DFT results

* In2BaSb4 in Pnma: r2SCAN+rVV10 maximum directional lattice thermal conductivity at 300 K from the Boltzmann transport equation with r2SCAN 1.60 W/m·K, gain in phonon thermal conductivity at 300 K on removing isotope scattering (r2SCAN with a dispersion correction) 0.53 %
* zinc-blende ZnTe: Boltzmann equation in the hybrid HSE06 wave-like tunneling fraction of κL at 300 K from the Boltzmann transport equation with HSE06 0.68 %, max/min LTC anisotropy at 300 K (DFT-HSE06 + BTE) 1.00, min. principal κL (300 K, BTE, HSE06) 17.35 W/m·K, HSE06 average phonon linewidth-to-frequency ratio at 300 K 1.0 %, average lattice thermal conductivity at 300 K from the Boltzmann transport equation (HSE06) 17.35 W/m·K; vs experiment: thermal conductivity = 0.18 W/(cm K), or 18 W/(m K) (300 K, lattice part)
* (211) Ni2BaF6 surface in Pnma: r2SCAN+U surface energy γ 0.64 J m⁻²
* ZrKF5 in P-1: PBE0 calculated VBM–CBM gap 8.94 eV
* Ga2Mn3O8 in C2/m: Slack's formula on r2SCAN+U's elastic constants κL (Slack, 300 K) 6.7 W/m·K
* TiCu2Ag2S4 in I-42m: PBEsol, with HSE06's band energies n-type weighted mobility μn(md*/m0)^(3/2) 200 cm2/V·s
* CdCaO2 in P4/mmm, carriers: electrons: HSE (remark: or more) smallest HSE06-calculated vertical energy difference between the electron band and the next band near the CB edge 3 eV
* NiSr2Si in Pmmn: r²SCAN density 4.05 g/cc, E_compound − E_competing phases 88 meV per atom, cohesive energy per atom 3.56 eV atom⁻¹, DOS at the Fermi level 0.42 per eV per atom
* VSc3O6 in R-3: r2SCAN+U lowest optical phonon frequency at Γ 150 cm⁻¹
* CdAg2SiSe2S2 in C2: r²SCAN average volume per atom 23.8 A^3/atom
* Al8SiO14 in Pmc2_1: r²SCAN magnetization M 0.00 μB/atom
* TaCuO3 in C2/m: Boltzmann equation in the hybrid HSE06 wave-like tunneling fraction of κL at 300 K from the Boltzmann transport equation with HSE06 7.00 %, max/min LTC anisotropy at 300 K (DFT-HSE06 + BTE) 2.79, HSE06 lattice thermal conductivity along the least conductive direction at 300 K 2.53 W/m·K, mean relative phonon linewidth at 300 K (BTE, HSE06) 2.30 %, average lattice thermal conductivity at 300 K from the Boltzmann transport equation (HSE06) 4.39 W/m·K
* Ho2C2Te in C2/m, temperature: 300, grain: 20: r²SCAN four-phonon scattering fraction for heat-carrying modes at 300 K from the Boltzmann transport equation with r2SCAN 13.9 %, phonon mean-free-path at a normalised accumulated thermal conductivity of 0.5 at 300 K (Peierls–Boltzmann equation, r²SCAN) 22.2 nm
* (201) Mo2Zr2C3 surface in C2/m: r²SCAN E_vac − EF 3.78 eV
* (301) SnCu2Th2 surface in P4/mbm: r²SCAN surface energy γ 1.26 J m⁻²
* dysprosium orthoarsenate in I4_1/amd: r²SCAN shear modulus G 62 GPa, tensile modulus 162 GPa
* ScPt2Al in Fm-3m: r²SCAN ΔEf -1.19 eV atom⁻¹
* InSc2O in Cmcm: r²SCAN (remark: without scattering by electrons; metallic, and in good metals electrons carry most of the heat; the lattice part leaves out scattering by electrons, so may be too high) lattice thermal conductivity κa at 300 K from r2SCAN BTE calculations 12.78 W/m·K, κL along b at 300 K (r2SCAN, phonon BTE) 4.73 W/m·K, lattice thermal conductivity along the c axis at 300 K (BTE, r2SCAN) 13.88 W/m·K, isotopically pure average lattice thermal conductivity at 300 K (r2SCAN, BTE) 10.48 W/m·K, maximum directional lattice thermal conductivity at 300 K from the Boltzmann transport equation with r2SCAN 13.88 W/m·K
* Bi3AsTe6 in R3m: rev-vdW-DF2 ΔEf -0.15 eV atom⁻¹
* (210) CuHfSi surface in Pnma: r²SCAN surface energy γ 1.83 J m⁻²
* thorium oxide sulfide in P4/nmm: HSE lattice thermal conductivity along the a axis at 300 K from the Boltzmann transport equation with HSE06 12.67 W/m·K, bb component of the lattice thermal conductivity tensor at 300 K (BTE with HSE06 force constants) 12.67 W/m·K, κL,c (300 K, BTE, HSE06) 7.50 W/m·K, phonon mean free path at which the normalized cumulative κL reaches 0.5 (BTE with HSE06, T = 300 K) 43.1 nm, direction-averaged LTC in the isotopically pure limit at 300 K (phonon BTE at the HSE06 level) 10.99 W/m·K, four-phonon scattering fraction for heat-carrying phonons at 300 K (BTE, HSE06) 3.7 %
* AgCdGaTe3 in Cm: r²SCAN r2SCAN high-frequency relative permittivity 9.68
* V2TiO6 in Cm: r2SCAN+U (remark: without scattering by spins) lattice thermal conductivity along the a axis at 300 K from the Boltzmann transport equation with r2SCAN+U 6.59 W/m·K, b-axis κL at 300 K from the phonon BTE with r2SCAN+U 11.07 W/m·K, κL along c at 300 K (r2SCAN+U, phonon BTE) 9.36 W/m·K, largest principal value of the r2SCAN+U BTE lattice thermal conductivity tensor at 300 K 11.07 W/m·K, orientation-averaged κph at 300 K with all elements monoisotopic (Boltzmann transport, r2SCAN with a Hubbard U correction) 8.90 W/m·K
* Ag2GeTe2Se in Cmc2_1: r²SCAN e-ph coupling parameter for 0.05 doped holes per atom using the r²SCAN functional 0.314, Allen–Dynes log-average phonon frequency (0.05 holes/atom, r2SCAN) 5.2 meV, anisotropic Tc at a doping of 0.05 holes per atom (r2SCAN) 0.0 K, superconducting critical temperature Tc at a hole concentration of 0.05 per atom in r2SCAN 0.0 K